Simulation summary

With PET-MAD (a learned potential, repeats: 2x2x1), we obtain for the Cs hop NH (O site) → Si⁴⁺ → O in a-SiO2 (model A, around site 116, Si-O-Si = 154° and 141°) an energy change in the hop of 1.25 eV. Calculations on Si hopping along O-Sn(for Si⁴⁺)-O at a Si(110)/SiO2 interface, model B (around 9: Si-O-Si 130° and 122°) with r2SCAN (VASP, relaxed, arrangements: 3) yield an energy change in the hop of -2.32 eV. Calculations on Li diffusion (q = +1) via the O–Si⁴⁺–O path around site 21 (∠Si–O–Si = 150° and 141°) in Si(001)/SiO2 interface model B at a strain of -1.5% with HSE06 (VASP, on relaxed structures, arrangements: 3) yield an energy change in the hop of -0.550 eV. Calculations on Pb hopping along Si²⁺-S(for O)-Si³⁺ at a rough Si(001)/SiO2 interface (across 22: Si-O-Si 150°) with HSE06 yield an energy change in the hop of -0.970 eV. With HSE06 (VASP, on a learned potential's structure, mesh: 2), we obtain for B hopping along Si²⁺-O-Si³⁺ at a Si(001)/SiO2 interface, model B (across 19: Si-O-Si 148°) at +4.2% strain an energy change in the hop of 0.920 eV. With HSE06, we obtain for carbon migration along the Si⁰–Si³⁺–O pathway in model A of the interface between (110) silicon and SiO2 (entry 62, with Si–Si bond length 2.34 Å and Si–O–Si bond angle 150°) under an applied strain of -3.5% an energy change in the hop of 3.58 eV and a migration barrier of 3.63 eV. Calculations on the Ge diffusion step along Si(0)–Ge–CH2 (Ge and CH2 occupying the Si(+3) and O positions, respectively) at entry 12 (2.52 Å Si–Si bond, 132° Si–O–Si angle) of the +4.0%-strained model G Si(110)–SiO2 boundary with HSE06 (VASP, on a learned potential's structure, mesh: 2, spin orbit: False) yield an energy change in the hop of 1.02 eV. With r2SCAN (CP2K, on a learned potential's structure), we obtain for the Na jump across Si(II)-O-Si(IV) bridge no. 15 (bond angle 142°) in model A of the SiO2/Si(001) interface with total charge +1 an energy change in the hop of 1.01 eV. Calculations on As hopping along Ge(for Si²⁺)-NH(for O)-Si⁴⁺ at a Si(001)/SiO2 interface, model A (across 22: Si-O-Si 148°) with HSE06 yield an energy change in the hop of 1.16 eV. Calculations on an atom of gallium migrating along Si(0)–Si(II)–O at the model A (001) Si–SiO2 interface (entry 47, 2.36 Å Si–Si bond, 147° Si–O–Si angle) with HSE06 (VASP, on relaxed structures, arrangements: 3) yield an energy change in the hop of 1.40 eV. With HSE06, we obtain for Ge hopping along O-Si⁴⁺-O in amorphous SiO2, model A (around 79: Si-O-Si 137° and 138°) an energy change in the hop of 0.000 eV and a migration barrier of 1.35 eV. Calculations on the O-Si(IV)-O pathway for oxygen transport in amorphous SiO2 (structure A, around site 123, 155° and 147° Si-O-Si linkages) with HSE06 yield an energy change in the hop of 0.02 eV and a migration barrier of 1.91 eV.